compound, case, method, remark, result
substitutional Mn on the Hf site in freestanding 1T-HfS2 monolayer, -, dielectric-dependent range-separated hybrid r²SCAN, one charge is never the lowest in HSE06 (negative U); such values missed their lab check, charge-state transition level (2+/+) referenced to the VBM 0.65 eV; charge-state transition level (2+/+) under the CBM 2.41 eV; absolute (+2/+1) transition level (vacuum level = 0) -6.85 eV
Sc adatom on a freestanding 2H-WSe2 monolayer, -, hybrid DFT (HSE06), the same atoms are lower as another defect; such values missed their lab check, charge-state transition level (+/0) referenced to the VBM 1.32 eV; charge-state transition level (+/0) under the CBM 0.76 eV; absolute (+1/0) transition level (vacuum level = 0) -4.16 eV
monoclinic hafnium oxide, "substitutional Cr on the Hf site, N↑ − N↓ equivalent to 2 μB at q = 0 and 3 μB at q = -1", hybrid DFT (HSE06), -, charge-state transition level (0/-) referenced to the VBM 1.49 eV; charge-state transition level (0/-) under the CBM 4.23 eV
alpha-calcium fluoride, substitutional P on the F site, r²SCAN with HSE06 band edges, the host's gap may be too narrow, charge-state transition level (-/2-) referenced to the VBM 7.18 eV; charge-state transition level (-/2-) under the CBM 2.26 eV